Calculated properties

## hexagonal VS (P63/mmc, no. 194), start: r²SCAN
spin-polarised G0W0@r2SCAN (with PBEsol+U's spin-orbit coupling added) results
r2SCAN+G0W0 band gap with SOC: 1.59 eV
exchange splitting of the conduction band edge from G0W0 on top of r2SCAN including spin-orbit coupling: 0.00 eV
spin-orbit-corrected offset of the lowest empty d level above EC in single-shot GW starting from r2SCAN: 0.00 eV

## orthorhombic VMg3S4 (Cmmm, no. 65), start: r²SCAN
spin-polarised G0W0@r2SCAN (with r2SCAN+U's spin-orbit coupling added) results
r2SCAN+G0W0 band gap with SOC: 2.51 eV
exchange splitting of the conduction band edge from G0W0 on top of r2SCAN including spin-orbit coupling: 0.00 eV
spin-orbit-corrected offset of the lowest empty d level above EC in single-shot GW starting from r2SCAN: 0.29 eV

## rhombohedral MnZnF6 (R-3, no. 148), start: r²SCAN
spin-polarised G0W0@r2SCAN (with r2SCAN+U's spin-orbit coupling added) results
r2SCAN+G0W0 band gap with SOC: 5.60 eV
exchange splitting of the conduction band edge from G0W0 on top of r2SCAN including spin-orbit coupling: 0.35 eV
spin-orbit-corrected offset of the lowest empty d level above EC in single-shot GW starting from r2SCAN: 0.00 eV